Computed values

| Compound | System | Method | Remark | Result |
|---|---|---|---|---|
| pristine Si0.5Ge0.5(100) with buckled dimers in a p(2×2) arrangement | C atom (bonded to 3 H and C; one of 2 alike) of intact adsorbed Ru(EtCp)2, adsorbed at an areal density of 0.82/nm² | PBEsol ΔSCF on r²SCAN+rVV10 geometries | not checked against measurements; one random arrangement of the alloy; partly dissociated, with a bond stretched by over 18% | core-level C 1s binding-energy shift (relative to C bonded to 3 H and C in gaseous Ru(EtCp)2) -0.42 eV |
| trimethylsilylated α-cristobalite SiO2(101) (2.4 OSiMe3/nm², 2.4 OH/nm²) | C atom (in a molecule with no bond to the surface; bonded to O and 2 C; one of 2 alike) of intact adsorbed acetylacetone (enol), adsorbed at an areal density of 0.61/nm² | HSE06 ΔSCF on r²SCAN+rVV10 geometries | not checked against measurements; one of several forms of this termination; at best metastable, as a reacted form is lower | ΔBE of C 1s with respect to C bonded to O and 2 C in isolated acetylacetone (C-O 1.25 Å, C-C 1.43 to 1.50 Å) -0.42 eV |
| amorphous Al2O3 with 7.2 OH per nm² | C atom (bonded to 2 H, N and C; one of 2 alike) of intact adsorbed SiH3(NEt2), coverage 0.90 per nm² | HSE06 ΔSCF on r²SCAN+rVV10 geometries | not checked against measurements; one small patch, and a learned potential made the glass; the surface is metastable, as it has a lower form | core-level C 1s binding-energy shift (relative to C bonded to 2 H, N and C in gaseous SiH3(NEt2)) -0.19 eV |
| 4H-SiC with SiO2 films on its polar faces (model 4) | C atom (bonded to 1 H at 1.07 Å and 3 Si at 1.82 to 1.85 Å; bonded to the added H; 1.5 Å into the 4H-SiC from the interface at the Si face (0001) of 4H-SiC) at a regular C-C bond with added 2 H (charge 0; 0.6 Å into the 4H-SiC from the interface at the Si face (0001) of 4H-SiC) in a stack | HSE06 ΔSCF | atoms' shifts narrowly missed their lab check; one small model of the interface; the named bond stays whole, and another breaks | ΔE_B(C 1s) relative to the same atom in the defect-free system -1.01 eV |
| monoclinic HfO2(-111) hydroxylated to 2.3 bridged and 2.3 terminal OH groups/nm² | C atom (in C13H17Hf; bonded to H, 2 C and Hf; one of 8 alike) of the adsorbed product of the step O-H* + Hf(MeCp)2Me(OMe) → O-Hf(MeCp)2Me* + MeOH, adsorbed at an areal density of 0.76/nm² | PBEsol ΔSCF on r²SCAN+rVV10 geometries | not checked against measurements; the product may have lower forms | core-level C 1s binding-energy shift (relative to C bonded to H, 2 C and Hf in gaseous Hf(MeCp)2Me(OMe), a mean over 4 such atoms) -0.32 eV |
| Ir(111), with a quarter layer of O in fcc hollows (2×2) | C atom (in C4H12N2Si; bonded to 3 H and N; one of 4 alike) of reacted SiH2(NMe2)2 (split into C4H12N2Si (on Ir and O), H (on O) and H (on Ir)), coverage 0.98 per nm² | r²SCAN ΔSCF on r²SCAN+rVV10 geometries | not checked against measurements; other products may be lower; the hole is probably overscreened in this small cell | core-level C 1s binding-energy shift (relative to C bonded to 3 H and N in gaseous SiH2(NMe2)2, after adding the adsorbate-free surface's work function) 0.26 eV; final-state (screening) part of the C 1s shift (relative to C bonded to 3 H and N in gaseous SiH2(NMe2)2, after adding the adsorbate-free surface's work function) -1.37 eV |
| bare Co(0001) | C atom (in C11H10Co2O5; bonded to O and Co, and to Co of the surface) of the adsorbed product of the step CCTBA → CO* + C11H10Co2O5* (CCTBA dissociates at its Co-C bond), coverage 1.19 per nm² | PBEsol ΔSCF on r²SCAN+rVV10 geometries | not checked against measurements; the product may have lower forms | core-level C 1s binding-energy shift (relative to C bonded to O and Co in gaseous CCTBA, a mean over 6 such atoms, after adding the adsorbate-free surface's work function) -2.42 eV |
| NiSi(010) (clean surface, Pnma indexing, b = shortest axis) | C atom (bonded to 2 H and 2 C; one of 2 alike) of intact adsorbed BuSH, adsorbed at an areal density of 0.89/nm² | r²SCAN ΔSCF on r²SCAN+rVV10 geometries | not checked against measurements; the thin slab distorts; the surface is metastable, as it has a lower form; at best metastable, as a reacted form is lower; the hole is probably overscreened in this small cell | core-level C 1s binding-energy shift (relative to C bonded to 2 H and 2 C in gaseous BuSH, the lower in binding energy of 2 such, after adding the adsorbate-free surface's work function) -0.89 eV; initial-state part of the C 1s shift (relative to C bonded to 2 H and 2 C in gaseous BuSH, the lower in binding energy of 2 such, after adding the adsorbate-free surface's work function) 0.76 eV; final-state (screening) part of the C 1s shift (relative to C bonded to 2 H and 2 C in gaseous BuSH, the lower in binding energy of 2 such, after adding the adsorbate-free surface's work function) -1.65 eV |
| clean anatase TiO2(101) surface | C atom (bonded to 3 H and Al, and to Ti of the surface) of intact adsorbed AlMe3, adsorbed at an areal density of 0.86/nm² | r²SCAN ΔSCF on r²SCAN+rVV10 geometries | not checked against measurements | ΔE_B(C 1s) relative to gaseous Me3Al (reference C bound to 3 H and Al) -0.84 eV; initial-state contribution to ΔE_B(C 1s), referenced to the C site with one Al and 3 H neighbors in Al(CH3)3(g) 0.94 eV; screening contribution to the C 1s CLS relative to gas-phase trimethylaluminum (C bonded to 3 H and Al) -1.78 eV |
| non-crystalline Ta2O5 carrying 4.7 OH per nm² of surface | C atom (in C7H12NOZr; bonded to 3 H and N; one of 2 alike) of the adsorbed product of the step O-Zr(C5H5)(NMe2)2* + H2O → O-Zr(C5H5)(NMe2)(OH)* + HNMe2 (earlier: ZrCp(NMe2)3 binds at O-H and loses NMe2 as HNMe2), adsorbed at an areal density of 0.79/nm² | PBEsol ΔSCF on r²SCAN+rVV10 geometries | not checked against measurements; one small patch, and a learned potential made the glass; the surface is metastable, as it has a lower form; the product may have lower forms | C 1s binding energy shift with respect to C bound to 3 H and one N in gas-phase CpZr(NMe2)3 -0.38 eV |
| hydroxylated monoclinic ZrO2(-111) surface (4.5 bridging OH/nm²) | C atom (bonded to H, 2 C and Hf; C-C 1.46 Å, C-Hf 2.42 Å) of intact adsorbed HfCp2Cl2, adsorbed at an areal density of 0.75/nm² | HSE06 ΔSCF on r²SCAN+rVV10 geometries | not checked against measurements; partly dissociated, with a bond stretched by over 18%; at best metastable, as a reacted form is lower; a bond of the surface opens | core-level C 1s binding-energy shift (relative to C bonded to H, 2 C and Hf in gaseous HfCp2Cl2) -2.45 eV |
| bare Ru(0001) slab | C atom (bonded to 2 H, N and C; one of 8 alike) of intact adsorbed Hf(NEt2)4, adsorbed at an areal density of 0.63/nm² | RPBE ΔSCF on r²SCAN+rVV10 geometries | not checked against measurements | core-level C 1s binding-energy shift (relative to C bonded to 2 H, N and C in gaseous Hf(NEt2)4, a mean over 8 such atoms, after adding the adsorbate-free surface's work function) -0.19 eV |
| clean RuAl(110) surface | C atom (in C5H16NSi2; bonded to 3 H and Si; one of 5 alike) of reacted SiMe3(NHSiMe3) (split into C5H16NSi2 (on Ru) and CH3 (on Ru)), adsorbed at an areal density of 1.00/nm² | r²SCAN ΔSCF on r²SCAN+rVV10 geometries | not checked against measurements; other products may be lower | core-level C 1s binding-energy shift (relative to C bonded to 3 H and Si in gaseous SiMe3(NHSiMe3), after adding the adsorbate-free surface's work function) -0.72 eV |
| bare W(110) slab | C atom (in C8H24N4Ta; bonded to 3 H and N; one of 8 alike) of the adsorbed product of the step Ta(NMe2)5 → Ta(NMe2)4* + NMe2*, adsorbed at an areal density of 0.88/nm² | PBEsol ΔSCF on r²SCAN+rVV10 geometries | not checked against measurements; the product may have lower forms | C 1s XPS chemical shift vs. C bonded to 3 H and N in gas-phase Ta[N(CH3)2]5 (adsorbate-free surface work function added) -0.07 eV |
| β-Si3N4(0001) with 6.0 NH2 and 6.0 NH per nm² | C atom (in C5H4F3O2, which has no bond to the surface; bonded to 3 H and C) of reacted trifluoroacetylacetone (enol) (split into C5H4F3O2 (with no bond to the surface) and H (on N)), coverage 0.67 per nm² | r²SCAN ΔSCF on r²SCAN+rVV10 geometries | not checked against measurements; other products may be lower | core-level C 1s binding-energy shift (relative to C bonded to 3 H and C in gaseous Htfac) -2.62 eV; initial-state part of the C 1s shift (relative to C bonded to 3 H and C in gaseous Htfac) -1.70 eV; final-state (screening) part of the C 1s shift (relative to C bonded to 3 H and C in gaseous Htfac) -0.92 eV |
| bare Al(111) slab | C atom (in CO; bonded to O, and to Al of the surface) of reacted CO2 (split into O (on Al) and CO (on Al)), adsorbed at an areal density of 0.91/nm² | RPBE ΔSCF on r²SCAN+rVV10 geometries | not checked against measurements; other products may be lower | C 1s BE shift from C with 2 bonded O neighbors in CO2 vapor (WF of the adsorbate-free surface added) -7.57 eV |
| bare Mo(110) slab | C atom (bonded to H and 2 C, and to Mo of the surface; C-C 1.43 to 1.46 Å, C-surface Mo 2.25 Å; one of 2 alike) of intact adsorbed benzotriazole, adsorbed at an areal density of 0.89/nm² | r²SCAN ΔSCF on r²SCAN+rVV10 geometries | not checked against measurements | core-level C 1s binding-energy shift (relative to C bonded to H and 2 C in gaseous benzotriazole, a mean over 2 such atoms, after adding the adsorbate-free surface's work function) -1.85 eV; initial-state part of the C 1s shift (relative to C bonded to H and 2 C in gaseous benzotriazole, a mean over 2 such atoms, after adding the adsorbate-free surface's work function) 0.91 eV; final-state (screening) part of the C 1s shift (relative to C bonded to H and 2 C in gaseous benzotriazole, a mean over 2 such atoms, after adding the adsorbate-free surface's work function) -2.76 eV |
| Si(100)-(2×1), with one H on each dimer atom | C atom (in C5H7CuO2; bonded to 3 H and C; one of 2 alike) of the adsorbed product of the step Si-H* + Cu(acac)2 → Si-Cu(acac)* + Hacac, coverage 0.85 per nm² | r²SCAN ΔSCF on r²SCAN+rVV10 geometries | not checked against measurements; the product may have lower forms | C 1s CLS relative to C coordinated to 4 H in an isolated CH4 molecule -1.18 eV; C 1s binding-energy shift excluding final-state relaxation, relative to C coordinated to 4 H in gaseous CH4 0.86 eV; C 1s final-state shift (screening part only) vs. C bonded to 4 H in CH4(g) -2.04 eV |
| hydroxylated (010) surface of β-Ga2O3 with OH densities of 5.8 nm⁻² (terminal) and 5.8 nm⁻² (bridging) | C atom (in C6H18N3Ti; bonded to 3 H and N; one of 6 alike) of the adsorbed product of the step O-H* + Ti(NMe2)4 → O-Ti(NMe2)3* + HNMe2, adsorbed at an areal density of 0.73/nm² | HSE06 ΔSCF on r²SCAN+rVV10 geometries | not checked against measurements; the product may have lower forms | C 1s binding energy shift with respect to C bonded to 3 H and N in gaseous tetrakis(dimethylamido)titanium, average of 8 such atoms -0.29 eV |
| amorphous InGaZnO4 with 6.9 OH per nm² | C atom (in C2H6AlO; bonded to 3 H and C) of the adsorbed product of the step O-AlEt2* + H2O → O-AlEt(OH)* + C2H6 (earlier: AlEt3 monomer binds at O-H and loses Et as C2H6), coverage 0.86 per nm² | r²SCAN ΔSCF on r²SCAN+rVV10 geometries | not checked against measurements; one small patch, and a learned potential made the glass; the surface is metastable, as it has a lower form; the product may have lower forms | carbon 1s core-electron binding energy shift (ΔCEBE) relative to the C site bonded to 3 H and one C in gaseous Al(C2H5)3 -1.20 eV; initial-state part of the C 1s binding-energy shift relative to C bonded to 3 H and C in gas-phase AlEt3 -0.37 eV; CLS_FS of C 1s with respect to C bonded to 3 H and C in gaseous AlEt3 -0.83 eV |
| bare GaAs(110) | C atom (bonded to H, 2 C and Mg; one of 7 alike) of intact adsorbed MgCp2, coverage 0.74 per nm² | PBEsol ΔSCF on r²SCAN+rVV10 geometries | not checked against measurements; partly dissociated, with a bond stretched by over 18% | C 1s CLS (zero at C attached to H, 2 C and Mg in gas-phase Mg(Cp)2) -1.06 eV |
| clean TiN(100) surface | C atom (in C2H5; bonded to 2 H and C, and to Ti of the surface) of the adsorbed product of the step GaEt3 → GaEt2* + Et*, adsorbed at an areal density of 0.86/nm² | r²SCAN ΔSCF on r²SCAN+rVV10 geometries | not checked against measurements; the product may have lower forms | C 1s CLS (reference: C bonded to 3 H and C in gas-phase Et3Ga, work function φ of the adsorbate-free surface added) -4.32 eV; initial-state part of the C 1s shift (relative to C bonded to 3 H and C in gaseous GaEt3, after adding the adsorbate-free surface's work function) -1.40 eV; final-state (screening) part of the C 1s shift (relative to C bonded to 3 H and C in gaseous GaEt3, after adding the adsorbate-free surface's work function) -2.92 eV |
| gaseous 1-methylcyclopentadiene (MeCpH) | C atom (bonded to H and 2 C; C-C 1.35 to 1.46 Å; the lower in binding energy of 2 such), isolated gas-phase molecule | all-electron r²SCAN ΔSCF on r²SCAN+rVV10 geometries | - | C 1s CLS relative to C coordinated to 4 H in an isolated CH4 molecule -0.95 eV |
| bare Cu(111) slab | C atom (bonded to 2 H, C and S; one of 2 alike) of intact adsorbed Et2S, adsorbed at an areal density of 1.14/nm² | RPBE ΔSCF on r²SCAN+rVV10 geometries | not checked against measurements | core-level C 1s binding-energy shift (relative to C bonded to 2 H, C and S in gaseous Et2S, after adding the adsorbate-free surface's work function) -1.00 eV |